Calculated properties

With r2SCAN, we obtain for Tc2Os3C in P63/mmc a depth of absorption at 30.4 nm by TDDFT of 21.0 nm, a depth of absorption at 58.4 nm by TDDFT of 3.9 nm, a reflectance at 30.4 nm by TDDFT of 0.72 % and a reflectance at 58.4 nm by TDDFT of 38.4 %. With r2SCAN, we obtain for orthorhombic ReWB₄ in Pmm2 a depth of absorption at 30.4 nm by TDDFT of 29.7 nm, a depth of absorption at 58.4 nm by TDDFT of 5.5 nm, a reflectance at 30.4 nm by TDDFT of 0.58 % and a reflectance at 58.4 nm by TDDFT of 46.5 %.